Computed values

ωB97M-V//ωB97X-D3(BJ) run on gaseous MnCp(C2Me2)(CO)⁻, quartet, anion of: (2-butyne)(carbonyl)(cyclopentadienyl)manganese (remark: a ground state's spin is unsure; spin-contaminated) finished: doublet–quartet electronic energy gap (ED − EQ) = 0.14 eV
DD-PBE0 on HSE06 geometries run on β-Si3N4, complex of a silicon-on-nitrogen antisite and a substitutional titanium impurity at the silicon site, charge 0, spin 1/2, on the N site with 3 Si at a mean 1.73 Å, about Cs symmetry, nucleus: Ti with 4 N at 2.15 to 2.52 Å and 1 Si at 2.32 Å, part of the defect and with the most spin finished: Voronoi spin population of the atom = 0.869 electrons
HSE06 run on Si on Ga's site near the interface of amorphous Al2O3 on amorphous InGa3Zn2O8, 0.3 Å into the amorphous InGa3Zn2O8 from interface 1, at a site bonded to 4 O, Fermi level at the VBM of amorphous InGa3Zn2O8, against Si and α-Ga (remark: one site in one model; a hybrid's energy for a metal is a doubtful reference; not checked against measurements) finished: formation energy (q = +1) = -5.03 eV
RPBE on r²SCAN geometries run on cubic TiN (space group No. 225), bismuth impurity atoms dissolved, rich limits from the elemental reference phases or the onset of spontaneous vacancy formation, neglecting secondary compound phases (remark: the same calculation in r2SCAN missed its lab check) finished: equilibrium activation energy Q for diffusion via Ti vacancies in the Ti-rich limit, measured from its lowest-energy site = 4.58 eV, equilibrium activation energy for diffusion by the N vacancy mechanism, relative to its most stable site (Ti-rich limit) = 4.09 eV, equilibrium activation energy for diffusion by the Ti vacancy mechanism, relative to its most stable site (N-rich limit) = 2.81 eV, equilibrium activation energy Q for diffusion via N vacancies in the N-rich limit, measured from its lowest-energy site = 9.39 eV
rev-vdW-DF2 run on the reaction NH3* → NH2* + H* on Ru/Si-terminated CsCl-type RuSi(110) precovered with 6.2 N per nm², 0.97 nm² cell (remark: the surface itself rearranges) finished: dTS(N-H), breaking bond = 1.48 angstrom, modulus of the imaginary harmonic frequency of the transition structure on a rigid slab = 1157 cm-1, net charge on the adsorbate at the saddle point (Bader partitioning) = -0.37 e, ZPE(TS) − ZPE(reactant state) = -0.22 eV
HSE06 run on an interstitial O2 molecule in amorphous In-Ga-Zn oxide (In:Ga:Zn = 3:1:2), mean over sites beside voids (remark: a learned potential made the glass; not checked against measurements, and a related check on crystals missed) finished: effective two-electron correlation energy (U_eff) = 0.14 eV
HSE06 run on zinc-blende InP, substitutional silver impurity at the indium site, total magnetic moment 2 μB for q = 0 and 1 μB for q = -1 (remark: such barriers missed their lab check, and real ones can be far lower) finished: Marcus barrier for electron capture in charge state 0 = 1.75 eV, Marcus barrier for hole capture in charge state -1 = 0.11 eV
HSE06 run on HfZrO4 (space group No. 4), substitutional strontium impurity at the zirconium site, ordered phase of the alloy finished: shortest Sr–O separation, defect charge +2 = 2.37 angstrom, Δr(Sr) from the lattice site, q = +2 = 0.55 angstrom, shortest Sr–O separation, defect charge 0 = 2.32 angstrom, Δr(Sr) from the lattice site, q = 0 = 0.06 angstrom, shortest Sr–O separation, defect charge -2 = 2.26 angstrom, Δr(Sr) from the lattice site, q = -2 = 0.09 angstrom
r2SCAN run on amorphous InGaZnO4, O atom (bonded to 1 In, 1 Ga and 1 Zn; 2.72 Å from the defect) at an O vacancy holding one H (charge -1; as H on metal; the missing O was bonded to 2 In and 1 Zn; nearest metals In at 1.8 Å, In at 1.9 Å, Zn at 2.2 Å, Ga at 2.8 Å and Ga at 3.0 Å) (remark: not checked against measurements; a learned potential made the glass; the structure isn't a minimum in HSE06; it may ionize in a larger cell; metals trap two of the electrons, and in HSE06 such forms are almost never as stable as charge +1; without the cell's charged background, about 0.2 eV higher per unit of positive charge; with the core hole its sign may differ) finished: O 1s binding energy shift in the initial-state approximation, relative to the O mean in the pristine film = -0.98 eV, O 1s binding energy shift without final-state effects, relative to the same atom in the absence of the defect = -0.10 eV
RPBE//rev-vdW-DF2 run on SiBr3CH3(ads) → SiBr2CH3(ads) + Br(ads) on hexagonal MoSi2(10-11) (Si termination) (remark: not checked against measurements; the surface itself rearranges) finished: reaction energy relative to isolated adsorbed species, without coadsorbate interactions = -0.48 eV
RPBE on r²SCAN geometries run on cubic HfN (space group No. 225), germanium diffusing by the vacancy mechanism, occupying the N lattice site, associated with a missing N atom (remark: the same calculation in r2SCAN missed its lab check) finished: diffusion activation energy at constant vacancy concentration = 3.23 eV
DD-r²SCAN run on alpha-quartz SiO2 (space group No. 154), complex of a substitutional fluorine impurity at the oxygen site and the hydrogen interstitial, total magnetic moment 1 μB for q = -1 and 0 μB for q = -2 (remark: it has rearranged away from the named sites; one charge is never the lowest (negative U); the pair isn't bound at some charges; such values missed their lab check) finished: vertical emission energy for radiative capture of an electron by the defect in charge state -1 = 0.13 eV, E_abs for electron photoemission to the conduction band from q = -2 (vertical) = 4.31 eV, vertical emission energy for radiative hole capture at charge state -2 = 6.27 eV, Franck-Condon photoionization energy for hole release from charge -1 = 10.46 eV
r2SCAN run on wurtzite AlN (space group P63mc), Ag on Al's site, net spin 1 μB at charge -1 and 0 μB at charge -2 (remark: the carrier changes its orbital on the way; from an extrapolated curve; such barriers missed their lab check, and real ones can be far lower) finished: classical thermal barrier for hole capture from the 1D configuration-coordinate model, starting charge state -2 = 0.77 eV
r2SCAN run on cubic Y2O3 (space group No. 206), complex of a substitutional silicon impurity at the yttrium site and an oxygen self-interstitial, charge -1, C1 symmetry, local vibrational mode: the 4th highest of 5 found about its light atoms (remark: its lab check passed, but had no case like this) finished: harmonic vibrational frequency shift on substituting ³⁰Si for the defect's ²⁸Si = -3.4 cm-1
LAK on r²SCAN geometries run on In-Zn-O in the amorphous phase (In:Zn at. ratio 1:2), In atom (bonded to 6 O at 2.09 to 2.30 Å), quenched sample no. 4, free of defects (remark: such values missed their lab check, which had only other elements; a learned potential made the glass) finished: QCC C_Q for In-115 = -153 MHz
HSE06 band edges on the r²SCAN+rVV10 line-up run on short-circuited Rh/o-Hf0.5Zr0.5O2/Rh heterostructure (polar Pca2_1 phase, all layers (111)-oriented), 6 cation planes thick, ordered alloy, fcc Rh strained to fit the film, abrupt single-domain model, polarization counted from cubic fluorite, with 1/2 N added for each outermost cation at its top interface, polarized toward the top interface (remark: this method missed its lab check) finished: electron barrier height for polarization directed away from the interface = 2.54 eV, n-type SBH (polarization into the interface) = 2.77 eV, hole injection barrier at the electrode from which the polarization points away = 3.22 eV, EF − EV at the interface that the polarisation points towards = 2.99 eV